- tungsten diffusion along the Σ5 (210)[001] symmetric tilt grain boundary in fcc iridium: DFT (r2SCAN) (remark: this method missed its lab check) diffusion barrier of the W_IrV_Ir pair along [001] 1.70 eV, diffusion barrier of the W_IrV_Ir pair along [1$\bar{2}$0] 1.89 eV, W interstitial(cy) migration barrier along [001] 1.65 eV, W interstitial(cy) migration barrier along [1$\bar{2}$0] 2.01 eV